First-principles data

crystal; symmetry; method; remark; result
SbTeI; F-43m; r2SCAN+rVV10; -; "hole mass in the heaviest direction 2.28 mₑ; holes' distance to the next band at their edge 0.33 eV; electrons' least distance to the next band, among the states near their edge 0.55 eV; holes' least distance to the next band, among the states near their edge 0.00 eV; greatest mass of either carrier in any direction 2.28 mₑ; greater of the two carriers' density-of-states masses 12.24 mₑ"
RbICl2; P2_1/c, No. 14; r2SCAN+rVV10; -; "hole mass in the heaviest direction 4.30 mₑ; holes' distance to the next band at their edge 0.27 eV; electrons' least distance to the next band, among the states near their edge 0.12 eV; holes' least distance to the next band, among the states near their edge 0.00 eV; distance from the electrons' edge to the other spin's 0.00 eV; distance from the holes' edge to the other spin's 0.00 eV"
Fe2Ga2S5; P-3m1, No. 164; r2SCAN+rVV10; or more; hole mass in the heaviest direction 50 mₑ
KSbO2; C2/c; r2SCAN; -; "hole mass in the heaviest direction 10.14 mₑ; holes' distance to the next band at their edge 1.15 eV; electrons' least distance to the next band, among the states near their edge 1.63 eV; holes' least distance to the next band, among the states near their edge 0.95 eV; distance from the electrons' edge to the other spin's 0.00 eV; distance from the holes' edge to the other spin's 0.00 eV"
delafossite AgFeO2; R-3m, No. 166; r2SCAN; -; "hole mass in the heaviest direction 1.80 mₑ; holes' distance to the next band at their edge 0.38 eV; electrons' least distance to the next band, among the states near their edge 0.10 eV; holes' least distance to the next band, among the states near their edge 0.00 eV"
KFeSeS; C2, No. 5; r2SCAN; -; "hole mass in the heaviest direction 5.191 mₑ; holes' distance to the next band at their edge 0.29 eV"
KLiO; Cmce, No. 64; a calculation of effective masses (r2SCAN on HSE06's structure, without spin-orbit coupling); or more; hole mass in the heaviest direction 50 mₑ
Ga4Al2O9; C2/m, No. 12; r2SCAN; -; "hole mass in the heaviest direction 11.2 mₑ; holes' distance to the next band at their edge 0.12 eV; electrons' least distance to the next band, among the states near their edge 0.95 eV; holes' least distance to the next band, among the states near their edge 0.01 eV"
GaTeBr; Pnnm, No. 58; r2SCAN+rVV10; -; "hole mass in the heaviest direction 3.24 mₑ; holes' distance to the next band at their edge 0.12 eV; electrons' least distance to the next band, among the states near their edge 0.00 eV; holes' least distance to the next band, among the states near their edge 0.00 eV; mean electron mass within the layers 0.33 mₑ"
double perovskite Ba2CdTeO6; -; r2SCAN; -; "hole mass in the heaviest direction 2.50 mₑ; holes' distance to the next band at their edge 0.00 eV; least vertical distance from the electrons' band to the next, near its edge 3.56 eV; holes' least distance to the next band, among the states near their edge 0.00 eV; distance from the electrons' edge to the other spin's 0.00 eV; distance from the holes' edge to the other spin's 0.00 eV"
TlCu2I3; Cmcm; r2SCAN+rVV10; -; "hole mass in the heaviest direction 1.48 mₑ; holes' distance to the next band at their edge 0.35 eV; electrons' least distance to the next band, among the states near their edge 0.54 eV; holes' least distance to the next band, among the states near their edge 0.26 eV"
RhPS; P2_13, No. 198; r2SCAN+rVV10; -; "hole mass in the heaviest direction 0.45 mₑ; holes' distance to the next band at their edge 0.28 eV; electrons' least distance to the next band, among the states near their edge 0.12 eV; holes' least distance to the next band, among the states near their edge 0.00 eV; mean mass of the heavier carrier 1.54 mₑ"
KCu2VSe4; Ama2, No. 40; r2SCAN; -; "hole mass in the heaviest direction 1.882 mₑ; holes' distance to the next band at their edge 0.20 eV; complexity factor of the electrons 1.5"
BaAu2GeSe4; P-42_1c, No. 114; r2SCAN+rVV10; -; "hole mass in the heaviest direction 2.59 mₑ; holes' distance to the next band at their edge 0.18 eV; electrons' least distance to the next band, among the states near their edge 0.82 eV; holes' least distance to the next band, among the states near their edge 0.00 eV; greatest mass of either carrier in any direction 2.59 mₑ"
InGa2AsP2; C2, No. 5; r2SCAN+rVV10; -; "hole mass in the heaviest direction 0.55 mₑ; holes' distance to the next band at their edge 0.01 eV; electrons' least distance to the next band, among the states near their edge 0.37 eV; holes' least distance to the next band, among the states near their edge 0.00 eV; distance from the electrons' edge to the other spin's 0.00 eV; distance from the holes' edge to the other spin's 0.00 eV"
CaSbS2I; C2/m, No. 12; r2SCAN; -; "hole mass in the heaviest direction 2.97 mₑ; holes' distance to the next band at their edge 0.18 eV; electrons' least distance to the next band, among the states near their edge 0.75 eV; holes' least distance to the next band, among the states near their edge 0.04 eV; mean hole mass within the layers in r2SCAN 1.10 mₑ"
Li2PbGeS4; I-42m, No. 121; r2SCAN+rVV10; -; "hole mass in the heaviest direction 0.88 mₑ; holes' distance to the next band at their edge 0.85 eV; electrons' least distance to the next band, among the states near their edge 0.28 eV; holes' least distance to the next band, among the states near their edge 0.16 eV"
NaCrSe2; R-3m, No. 166; r2SCAN; -; "hole mass in the heaviest direction 7.16 mₑ; holes' distance to the next band at their edge 0.00 eV; electrons' least distance to the next band, among the states near their edge 0.83 eV; holes' least distance to the next band, among the states near their edge 0.00 eV"
MgNH; P4/nmm, No. 129; r2SCAN; -; "hole mass in the heaviest direction 2.94 mₑ; holes' distance to the next band at their edge 0.00 eV; electrons' least distance to the next band, among the states near their edge 1.72 eV; holes' least distance to the next band, among the states near their edge 0.00 eV; mean electron mass within the layers in r2SCAN 0.29 mₑ"
NaSrSb; P-62m, No. 189; r2SCAN; -; "hole mass in the heaviest direction 1.59 mₑ; holes' distance to the next band at their edge 0.17 eV; electrons' least distance to the next band, among the states near their edge 0.29 eV; holes' least distance to the next band, among the states near their edge 0.09 eV; distance from the electrons' edge to the other spin's 0.00 eV; distance from the holes' edge to the other spin's 0.00 eV"
LiNbO3-type ZnGeO3; R3c; r2SCAN; -; "hole mass in the heaviest direction 4.52 mₑ; holes' distance to the next band at their edge 0.00 eV; electrons' least distance to the next band, among the states near their edge 3.69 eV; holes' least distance to the next band, among the states near their edge 0.00 eV"
K3HTe; Pm-3m, No. 221; r2SCAN; -; "hole mass in the heaviest direction 1.51 mₑ; holes' distance to the next band at their edge 0.00 eV; electrons' least distance to the next band, among the states near their edge 0.00 eV; holes' least distance to the next band, among the states near their edge 0.00 eV; complexity factor of the holes 6.1"
TlSr2BiS4; Cmmm; r2SCAN+rVV10; -; "hole mass in the heaviest direction 0.24 mₑ; holes' distance to the next band at their edge 1.72 eV; electrons' least distance to the next band, among the states near their edge 0.58 eV; holes' least distance to the next band, among the states near their edge 1.35 eV; mean mass of the heavier carrier 0.20 mₑ"
delafossite AgScO2; -; r2SCAN; -; "hole mass in the heaviest direction 1.30 mₑ; holes' distance to the next band at their edge 1.11 eV; electrons' least distance to the next band, among the states near their edge 2.04 eV; holes' least distance to the next band, among the states near their edge 1.01 eV; mean mass of the heavier carrier 0.94 mₑ; ratio of the heavier carrier's mean mass to the lighter one's 1.50"
SrMg4Sb2Te2; P-3m1, No. 164; r2SCAN; -; "hole mass in the heaviest direction 6.13 mₑ; holes' distance to the next band at their edge 0.00 eV; electrons' least distance to the next band, among the states near their edge 0.21 eV; holes' least distance to the next band, among the states near their edge 0.00 eV; complexity factor of the electrons in r2SCAN 5.0"
Cu6SnWSe8; F-43m; r2SCAN; -; "hole mass in the heaviest direction 0.95 mₑ; holes' distance to the next band at their edge 0.00 eV; electrons' least distance to the next band, among the states near their edge 0.87 eV; holes' least distance to the next band, among the states near their edge 0.00 eV; mean mass of the heavier carrier 0.95 mₑ"
Ba2LuSbO6; Fm-3m, No. 225; r2SCAN; -; "hole mass in the heaviest direction 2.73 mₑ; holes' distance to the next band at their edge 0.00 eV; electrons' least distance to the next band, among the states near their edge 0.94 eV; holes' least distance to the next band, among the states near their edge 0.00 eV"
Cs2InCrI6; Fm-3m, No. 225; r2SCAN; -; "hole mass in the heaviest direction 0.55 mₑ; density-of-states mass of the holes 0.53 mₑ; holes' distance to the next band at their edge 0.79 eV; holes' least distance to the next band, among the states near their edge 0.67 eV"
PtGeTe; Pca21; r2SCAN+rVV10; -; "hole mass in the heaviest direction 0.45 mₑ; holes' distance to the next band at their edge 0.73 eV; electrons' least distance to the next band, among the states near their edge 0.18 eV; holes' least distance to the next band, among the states near their edge 0.43 eV; greatest mass of either carrier in any direction 0.80 mₑ"
SnIBr; Imma, No. 74; r2SCAN+rVV10; -; "hole mass in the heaviest direction 2.94 mₑ; holes' distance to the next band at their edge 0.34 eV; electrons' least distance to the next band, among the states near their edge 0.00 eV; holes' least distance to the next band, among the states near their edge 0.03 eV"
barium monoferrite (BaFe2S4); I4/m; r2SCAN+rVV10; -; "hole mass in the heaviest direction 4.83 mₑ; holes' distance to the next band at their edge 0.59 eV; electrons' least distance to the next band, among the states near their edge 0.06 eV; holes' least distance to the next band, among the states near their edge 0.23 eV"
Cs2CaTa2O7; R-3m, No. 166; a calculation of effective masses (r2SCAN on HSE06's structure, without spin-orbit coupling); or more; hole mass in the heaviest direction 50 mₑ